DFT results

SnGeSb<sub>4</sub>Te<sub>8</sub> in P-1, neutral Sb-on-Te antisite defect (site 1 of 4), pure-element reservoirs, 28-atom supercell
functional: optB86b-vdW
remark: doubtful: it includes the strain energy of another functional's geometry
formation energy: -0.2 eV

InLiO in P4/mmm, neutral vacancy on the In sublattice, pure-element reservoirs, 24-atom supercell
functional: DFT-PBE
remark: doubtful: it includes the strain energy of another functional's geometry
formation energy: 0.6 eV

InGa in Pm-3m, neutral In-on-Ga antisite defect, gallium-rich, 32 atoms/cell
functional: DFT-PBEsol
formation energy: -0.1 eV

ReSTe in I-4m2, neutral vacancy on the S sublattice, pure-element reservoirs, 24-atom supercell
functional: DFT-PBEsol
formation energy: 3.9 eV

SiSn in Imm2, neutral Si-on-Sn antisite (site 2 of 3), 30-atom cell, Si-rich
functional: vdW-DF-C09
remark: doubtful: it includes the strain energy of another functional's geometry
formation energy: 0.2 eV

Cd<sub>3</sub>S<sub>2</sub>Se in P3m1, neutral vacancy on the S sublattice (site 1 of 2), pure-element reservoirs, 54-atom supercell
functional: r²SCAN+D3(BJ)
remark: doubtful: it includes the strain energy of another functional's geometry
formation energy: 3.5 eV

Si<sub>2</sub>CGe in Pm, neutral vacancy on the Ge sublattice (site 1 of 2), pure-element reservoirs, 32-atom supercell
functional: DFT-PBEsol
formation energy: 1.4 eV

Si<sub>2</sub>GeSn in Pmm2, neutral vacancy on the Sn sublattice, biaxially strained by +2% in the (001) plane (tetragonal {001}), cell of 32 atoms, relative to the elemental phases
functional: DFT-PBE
remark: doubtful: it includes the strain energy of another functional's geometry
formation energy: 1.9 eV

GeSiC<sub>2</sub> in R3m, neutral Ge-on-C antisite defect (next to 1 Ge and 3 Si), pure-element reservoirs, 28-atom supercell
functional: DFT (r2SCAN)
remark: doubtful: it includes the strain energy of another functional's geometry
formation energy: 3.6 eV

Pb7S6Se in C2/m, neutral S vacancy (site 2 of 3), 28-atom cell, from the pure elements
functional: PET-OMAD-S (machine-learned potential)
formation energy: 2.2 eV

Fe<sub>8</sub>CN in Fm-3m, neutral vacancy on the N sublattice, pure-element reservoirs, 40-atom supercell
functional: DFT-PBE
formation energy: 0.8 eV

InGaSSe in P-3m1, neutral Ga vacancy, 32-atom cell, from the pure elements
functional: SevenNet-0+D3(BJ) (machine-learned potential)
formation energy: 1.6 eV

InGa<sub>3</sub>GeO<sub>8</sub> in P1, neutral vacancy on the O sublattice (site 2 of 8), pure-element reservoirs, 26-atom supercell
functional: DFT-PBE
remark: doubtful: it includes the strain energy of another functional's geometry
formation energy: 3.7 eV

argutite (GeO<sub>2</sub>), neutral vacancy on the Ge sublattice, oxygen-rich, 24 atoms/cell
functional: DFT-PBE
formation energy: 6.1 eV

SnGe<sub>9</sub>Si<sub>6</sub> in P3m1, neutral vacancy on the Si sublattice (site 5 of 6), pure-element reservoirs, 48-atom supercell
functional: DFT-PBE
remark: doubtful
formation energy: 2.9 eV

Al3GaN4 in Pm-3m, neutral N-on-Al antisite, 32-atom cell, from the pure elements
functional: DFT-PBE
remark: doubtful: it includes the strain energy of another functional's geometry
formation energy: 8.8 eV

Li<sub>2</sub>ZnOSe in P4/mmm, neutral vacancy on the O sublattice, pure-element reservoirs, 40-atom supercell
functional: DFT-PBE
formation energy: 3.9 eV

alpha-ThSi2-type LaSi<sub>2</sub>, neutral interstitial Si, lanthanum-rich, 30 atoms/cell
functional: MACE-MPA-0 (machine-learned potential)
formation energy: 4.3 eV

NbTi<sub>3</sub>Si<sub>4</sub> in Pmmm, neutral vacancy on the Nb sublattice, pure-element reservoirs, 32-atom supercell
functional: PET-OMat-S (machine-learned potential)
formation energy: 1.7 eV

MgZnO<sub>2</sub> in P3m1, neutral vacancy on the Zn sublattice, (0001) biaxial strain ε = -4.5%, 36-atom cell, relative to the pure elements
functional: DFT-PBEsol
formation energy: 5.8 eV

KRbAu<sub>2</sub> in Fm-3m, neutral vacancy on the Au sublattice, pure-element reservoirs, 32-atom supercell
functional: DFT-PBE
remark: doubtful
formation energy: 0.0 eV

inverse spinel Mg<sub>2</sub>TiO<sub>4</sub> in Imma, neutral Mg-on-Ti antisite defect, pure-element reservoirs, 28-atom supercell
functional: DFT-PBE
formation energy: 6.3 eV

PdNi<sub>3</sub>Ge<sub>2</sub>Si<sub>2</sub> in Pm, neutral vacancy on the Si sublattice (6-fold site), pure-element reservoirs, 32-atom supercell
functional: DFT (r2SCAN)
remark: doubtful: it includes the strain energy of another functional's geometry
formation energy: 1.6 eV

Hg<sub>8</sub>S<sub>3</sub>Se<sub>3</sub>Te<sub>2</sub> in P3m1, neutral vacancy on the Hg sublattice (site 8 of 8), pure-element reservoirs, 48-atom supercell
functional: DFT-PBEsol
remark: doubtful: it includes the strain energy of another functional's geometry
formation energy: 1.6 eV